First-principles data

HISS run on V_O–2F complex near the o-Hf0.5Zr0.5O2(100)/a-Al2O3 interface, 0.7 Å from interface 1 on the amorphous Al2O3 side (remark: one site in one model; not checked against measurements) finished: binding energy (positive if bound) relative to 2 free F atoms (charge +1 before and after) = 8.84 eV, binding energy (positive if bound) relative to 2 free F atoms (charge 0 before and after) = 12.68 eV, binding energy (positive if bound) relative to 2 free F atoms (Fermi level at the CBM of orthorhombic Hf0.5Zr0.5O2) = 12.68 eV